Computed values

Task: estimate the r²SCAN result for NiAs-type IrSb.
Answer: modulus of rigidity (G) 68 GPa and Young's modulus E 182 GPa

Q: What does r²SCAN+rVV10, from the Fermi surface give for LiO₆TiWZn (#146)?
A: The average unscreened plasma frequency is 3.14 eV.

Q: What does r²SCAN give for Nb₃TiZn (#107) (spin-orbit: if heavy)?
A: The α²F-weighted log-average phonon energy from r2SCAN, including any correction for SOC is 11.8 meV, the clean-limit London penetration depth (r2SCAN, with any spin-orbit correction) is 58 nm, the r2SCAN superconducting coherence length in the clean limit, including any spin-orbit correction is 20 nm, the r2SCAN Fermi-surface spread of the superconducting gap Δ_k, including any spin-orbit correction is 31 % and the r2SCAN λ⟨ω²⟩ with spin-orbit correction where applied is 315 meV².

Task: estimate the r²SCAN+U result for Co₆Ni₇O₁₈Sr (#2).
Answer: D_calc 6.11 g/cm3 and formation energy with respect to competing phases 82 meV per atom